Simulation summary

(0001) face of ruthenium with 25% of its hcp hollows filled by oxygen in a 2×2 superstructure, surface Ru atom (bonded to 9 Ru, and to Cl of the adsorbate; 1.2 Å below the adsorbate-free surface's top heavy atom) beside intact adsorbed MoOCl4, coverage 0.99 per nm²; r2SCAN+rVV10 (remark: at best metastable, as a reacted form is lower); shortest bond length Ru-Ru 2.59 Å; longest bond length Ru-Ru 2.74 Å; bond length Ru-Cl (to the adsorbate) 2.45 Å